Computed values

N dangling bond (backed by two Si) with added H near the interface of SiO2 on Si3N4 (model 2), 5.1 Å deep in a-Si3N4, measured from interface 1
functional: hybrid DFT (HSE06)
remark: one site in one model; shallow levels aren't counted; a lower structure may be missing
stable charge across the gap of amorphous Si3N4: 0.00 e